Calculations on BaSr₂Al₃Si₃H₃ (space group R3, #146) with DFT (r2SCAN) (remark: doubtful: it includes the strain energy of another functional's geometry) yield a mixing enthalpy with respect to P3m1 SrAlSiH and P3m1 BaAlSiH of 3.495 meV per atom.